Computed values

Compound	Theory	Remark	Dissociation energy at 0 K [eV]
the gas-phase dissociation NbFCl3⁺ → NbFCl2⁺ + Cl	ωB97M-V//ωB97X-D3(BJ)	not checked against measurements	4.25